Compound  System  Method  Remark  Equilibrium trap charge state with EF at Ev of a-In₃GaZn₂O₈ [e]  Stable charge state with the Fermi level at the conduction band minimum of a-In₃GaZn₂O₈ [e]
extra O atom at an interstitial site near the amorphous Al₂O₃/amorphous In₃GaZn₂O₈ interface  5.0 Å deep in the a-Al₂O₃ layer measured from interface 2, with bonds to 2 Al and 1 O when charged 0, and to 3 Al when charged -2  HISS  one site in one model; shallow levels aren't counted; its depth differs with its charge  0.00  -2